First-principles data

When CdHg3Zn2S6 (space group P3m1) is calculated with r²SCAN, the lowest optical phonon at the zone centre (negative if imaginary) is 17.61 cm⁻¹, the mean lattice thermal conductivity at 300 K is 1.073 W/(m K), the lattice thermal conductivity across the c axis at 300 K is 1.319 W/(m K) and the mean lattice thermal conductivity at 300 K with a single isotope of each element is 1.084 W/(m K).
When La₄Se₃SAt₄ (space group Cm) is calculated with r2SCAN+D3(BJ), the lattice constant a is 22.75 Å, the lattice constant b is 4.847 Å, the lattice constant c is 8.409 Å, the density is 6.008 g/cm³, the mean distance to the nearest neighbour is 3.089 Å and the β of the conventional cell is 97.06 °.
When Ag₂CdSnSTe₃ (space group Cm) (-2% [010] uniaxial strain) is calculated with evGW0@r2SCAN, the calculated band gap is 0.52 eV.
When Nb₆C₂ON₃ (space group Cm) (ε_biax = +1.2% in the (001) plane) is calculated with r2SCAN+SOC, the density of states within about 0.4 eV of the Fermi level is 0.149 states/eV per atom, the energy relative to the unstrained cell is 5.669 meV/atom and the mean in-plane stress, positive in tension is 6.387 GPa.